Calculated properties

With r²SCAN, we obtain for an O atom (bonded to 3 In; 3.42 Å from the defect) at an O vacancy (charge +2; the missing O was bonded to 2 In and 1 Ga; nearest metals Ga at 2.1 Å, In at 2.5 Å, In at 2.5 Å, Ga at 2.6 Å and Ga at 3.3 Å) in non-crystalline InGaZnO$_{4}$ (remark: such values missed their lab check; a learned potential made the glass) a ¹⁷O quadrupolar coupling constant C_Q of 5.01 MHz and an asymmetry parameter η of the electric field gradient tensor of 0.67.